DFT results

Calculations on an isolated Ru atom dissolved in a-SiOC (9% C, no H) (charge +1, Fermi level at mid-gap, mean over cells' lowest sites) with r²SCAN+rVV10 on r²SCAN geometries (remark: not checked against measurements; the glass is a bond-switching model) yield a solution energy referenced to bulk Ru of 4.27 eV and an insertion energy relative to an isolated Ru atom of -2.40 eV.

With PBE0-D3(BJ) on r²SCAN+rVV10 geometries, we obtain for one H2O molecule in amorphous SiBCN containing 8 atomic percent hydrogen (modeled as Si<sub>28</sub>B<sub>24</sub>N<sub>54</sub>C<sub>8</sub>H<sub>10</sub>) (at one cell's lowest site, centred 1.9 Å from the nearest atom of the undisturbed glass, closest contact O to B 1.61 Å) (remark: not checked against measurements; the glass is a bond-switching model; for the intact gas, which may also react with the glass) a solution energy E<sub>sol</sub> (gas-phase reference, negative = bound) of -1.20 eV.

With optB86b-vdW on r²SCAN geometries, we obtain for Mn on Ta's site in TaSi2 (P6222) (rich limits set by the pure elements or spontaneous vacancies, ignoring other compounds) (remark: not checked against measurements) a heat of solution of bulk manganese at the Ta-rich limit of 1.29 eV and a heat of solution of bulk manganese at the Si-rich limit of -0.07 eV.

Calculations on an extra Sb atom in hydrogenated amorphous silicon nitride (SiN:H) with 20% H (charge +2, Fermi level at mid-gap, mean over cells' lowest sites) with r²SCAN+rVV10 on r²SCAN geometries (remark: not checked against measurements; the glass is a bond-switching model; the guest binds to a flaw of the glass in some cells) yield a solution energy referenced to bulk Sb of 3.70 eV and an insertion energy relative to an isolated Sb atom of 0.91 eV.

Calculations on a substitutional cobalt atom (CoCu) in Cu (Fm-3m) with RPBE on r²SCAN geometries (remark: not checked against measurements) yield a solution energy of Co relative to bulk Co of 0.66 eV.

Calculations on an excess Hf atom in non-crystalline TaN (relaxed from the largest voids, mean over sites) with r2SCAN (remark: not checked against measurements; a learned potential made the glass) yield a solution energy referenced to bulk Hf of -0.84 eV.

With rev-vdW-DF2 on r²SCAN+rVV10 geometries, we obtain for one Ne atom in a-SiO<sub>2</sub> after densification (at one cell's lowest site, centred 2.63 Å from the nearest atom of the undisturbed glass, closest contact Ne to O 2.71 Å) (remark: not checked against measurements; the glass is a bond-switching model) a solution energy E<sub>sol</sub> (gas-phase reference, negative = bound) of 0.06 eV.

With DD-PBE0 on r²SCAN geometries, we obtain for beryllium interstitial in hydrogenated SiCN glass, 39 at.% hydrogen (charge +2, Fermi level at mid-gap, mean over cells' lowest sites) (remark: not checked against measurements; the glass is a bond-switching model; the glass settled further in some cells) an insertion energy relative to an isolated Be atom of -2.18 eV.

Calculations on an extra Mo atom in amorphous Zn2SiO4 (charge +3, Fermi level at mid-gap, mean over cells' lowest sites) with r2SCAN (remark: not checked against measurements; a learned potential made the glass) yield a solution energy referenced to bulk Mo of -0.10 eV and an insertion energy relative to an isolated Mo atom of -5.71 eV.

With optB86b-vdW on r²SCAN geometries, we obtain for silver replacing zirconium (AgZr) in ZrN (Fm-3m) (rich limits set by the pure elements or spontaneous vacancies, ignoring other compounds) (remark: not checked against measurements) a heat of solution of bulk silver at the Zr-rich limit of 4.74 eV and a heat of solution of bulk silver at the N-rich limit of 1.92 eV.

Calculations on one H2O molecule in amorphous Si4O5N2 (at one cell's lowest site, centred 2.82 Å from the nearest atom of the undisturbed glass, closest contact H to O 2.04 Å) with r²SCAN+rVV10 (remark: not checked against measurements; a learned potential made the glass; for the intact gas, which may also react with the glass) yield a solution energy E<sub>sol</sub> (gas-phase reference, negative = bound) of -0.58 eV and a ZPE correction to the solution energy of 0.09 eV.

With HSE06 on r²SCAN geometries, we obtain for an interstitial metal atom, Cu, in a-SiN:H with hydrogen concentration of 20 at.% (charge -1, Fermi level at mid-gap, mean over cells' lowest sites) (remark: not checked against measurements; the glass is a bond-switching model; the guest binds to a flaw of the glass in some cells) an insertion energy relative to an isolated Cu atom of -1.28 eV.

With RPBE on rescaled r²SCAN geometries, we obtain for interstitial C in PtAl2 (Fm-3m) (most stable site, C next to 1 Pt and 4 Al, host Pt displaced off the lattice sites, C taken from CH4 with release of H2) (remark: not checked against measurements; a lower, broken-up form of the interstitial isn't counted) an energy of solution ΔE<sub>sol</sub> (ZPE not included) of 4.05 eV and a ZPE-corrected solution energy (ZPE from r2SCAN) of 3.51 eV.

With RPBE on rescaled r²SCAN geometries, we obtain for interstitial O in TiAlN2 (I41/amd) (most stable site, O takes a site of N and pushes that atom out, O next to 2 Al and 3 Ti and 1 N, host N displaced off the lattice sites, O taken from O2 gas) (remark: not checked against measurements) an energy of solution ΔE<sub>sol</sub> (ZPE not included) of 0.79 eV and a ZPE-corrected solution energy (ZPE from r2SCAN) of 0.83 eV.

With rev-vdW-DF2 on r²SCAN+rVV10 geometries, we obtain for one NH3 molecule in porous OSG low-k dielectric (SiCOH) with Si:CH3 = 3:2 (represented by Si<sub>27</sub>C<sub>18</sub>O<sub>45</sub>H<sub>54</sub>) (at one cell's lowest site, centred 2.67 Å from the nearest atom of the undisturbed glass, closest contact H to H 2.64 Å) (remark: not checked against measurements; the glass is a bond-switching model) a solution energy E<sub>sol</sub> (gas-phase reference, negative = bound) of -0.33 eV.

With optB86b-vdW on r²SCAN geometries, we obtain for ruthenium replacing silicon (RuSi) in Ti<sub>5</sub>Si<sub>3</sub> (P6<sub>3</sub>/mcm) (rich limits set by the pure elements or spontaneous vacancies, ignoring other compounds) (remark: not checked against measurements) a heat of solution of bulk ruthenium at the Ti-rich limit of -0.31 eV and a heat of solution of bulk ruthenium at the Si-rich limit of 1.75 eV.

With PBEsol on r²SCAN geometries, we obtain for Au on Sc's site in Al3Sc (Pm-3m) (remark: not checked against measurements) a dissolution energy of Au with elemental bulk Au and Sc as reference states of 2.39 eV.

Calculations on an extra W atom in amorphous Ta40W35Si25 (relaxed from the largest voids, mean over sites) with r2SCAN (remark: not checked against measurements; a learned potential made the glass; the glass settled further at some sites) yield a solution energy referenced to bulk W of 1.46 eV.

With RPBE on r²SCAN geometries, we obtain for Pt on Si's site in NiSi (Pnma) (remark: not checked against measurements; may not be converged with the cell's size) a dissolution energy of Pt with elemental bulk Pt and Si as reference states of 1.06 eV.

Calculations on fluorine at an interstitial site (F<sub>i</sub>) in CoAl (Pm-3m) (most stable site, F next to 2 Al and 2 Co, F taken from F2 gas) with PBEsol on rescaled r²SCAN geometries (remark: not checked against measurements; run without spin, though r2SCAN would give the crystal moments) yield an energy of solution ΔE<sub>sol</sub> (ZPE not included) of 1.29 eV and a ZPE-corrected solution energy (ZPE from r2SCAN) of 1.33 eV.

With r²SCAN+rVV10, we obtain for one HCl molecule in a-Si:H with 10 at.% H (H<sub>12</sub>Si<sub>108</sub> model) (at one cell's lowest site, centred 2.2 Å from the nearest atom of the undisturbed glass, closest contact H to H 2.34 Å) (remark: not checked against measurements; a learned potential made the glass; for the intact gas, which may also react with the glass) a solution energy E<sub>sol</sub> (gas-phase reference, negative = bound) of 0.03 eV and a ZPE correction to the solution energy of 0.03 eV.

With r2SCAN, we obtain for hydrogen at an interstitial site (H<sub>i</sub>) in Ti<sub>2</sub>N (P4<sub>2</sub>/mnm) (most stable site, H next to 4 Ti, H taken from H2 gas) (remark: not checked against measurements) an energy of solution ΔE<sub>sol</sub> (ZPE not included) of -0.47 eV and a ZPE-corrected solution energy of -0.41 eV.

Calculations on the bound vacancy–fluorine pair in Rh (Fm-3m) (F next to 9 Rh, including the vacancy's formation, F taken from F2 gas) with RPBE on rescaled r²SCAN geometries (remark: not checked against measurements) yield an energy of solution ΔE<sub>sol</sub> (ZPE not included) of 1.34 eV and a ZPE-corrected solution energy (ZPE from r2SCAN) of 1.33 eV.

Calculations on one CO molecule in organosilicate glass (SiCOH) with one methyl group to each Si (modelled as Si22C22O33H66) (at one cell's lowest site, centred 1 Å from the nearest atom of the undisturbed glass, closest contact O to H 2.65 Å) with PBE0-D3(BJ) on r²SCAN+rVV10 geometries (remark: not checked against measurements; the glass is a bond-switching model) yield a solution energy E<sub>sol</sub> (gas-phase reference, negative = bound) of -0.26 eV.

With DD-PBE0 on r²SCAN geometries, we obtain for an excess La atom in non-crystalline Al<sub>2</sub>O<sub>3</sub> (charge +1, Fermi level at mid-gap, mean over cells' lowest sites) (remark: not checked against measurements; a learned potential made the glass) an insertion energy relative to an isolated La atom of -5.30 eV.

Calculations on nickel replacing molybdenum (NiMo) in MoSi<sub>2</sub> (I4/mmm) (rich limits set by the pure elements or spontaneous vacancies, ignoring other compounds) with r2SCAN (remark: not checked against measurements; may not be converged with the cell's size) yield a heat of solution of bulk nickel at the Mo-rich limit of 2.38 eV and a heat of solution of bulk nickel at the Si-rich limit of 0.97 eV.

With r2SCAN, we obtain for Ag on C's site in Ta2C (P-3m1) (remark: not checked against measurements) a heat of solution of silver (references: bulk Ag, diamond-phase carbon) of 9.24 eV.

With optB86b-vdW on r²SCAN geometries, we obtain for ruthenium replacing titanium (RuTi) in Ti<sub>3</sub>SiC<sub>2</sub> (P6<sub>3</sub>/mmc) (the lowest of the inequivalent sites) (remark: not checked against measurements) a dissolution energy of Ru with elemental bulk Ru and Ti as reference states of 1.96 eV.

Calculations on silver at an interstitial site (Ag<sub>i</sub>) in WN (Pm-3m) with PBEsol on r²SCAN geometries (remark: not checked against measurements; it pushes an atom of W off its site) yield a solution energy of Ag relative to bulk Ag of 4.66 eV.

Calculations on potassium interstitial in hydrogenated SiCN glass, 21 at.% hydrogen (charge +1, Fermi level at mid-gap, mean over cells' lowest sites) with HSE06 on r²SCAN geometries (remark: not checked against measurements; the glass is a bond-switching model; the guest binds to a flaw of the glass in some cells; the glass settled further in some cells) yield an insertion energy relative to an isolated K atom of -1.73 eV.

Calculations on indium replacing silicon (InSi) in WSi<sub>2</sub> (I4/mmm) (rich limits set by the pure elements or spontaneous vacancies, ignoring other compounds) with RPBE on r²SCAN geometries (remark: not checked against measurements; may not be converged with the cell's size) yield a heat of solution of bulk indium at the W-rich limit of 1.99 eV and a heat of solution of bulk indium at the Si-rich limit of 2.45 eV.

Calculations on an extra barium atom in fluorosilicate glass (SiOF) with F content of 7% (charge 0, mean over cells' lowest sites) with PBEsol on r²SCAN geometries (remark: not checked against measurements; the glass is a bond-switching model) yield a solution energy referenced to bulk Ba of -0.86 eV and an insertion energy relative to an isolated Ba atom of -2.98 eV.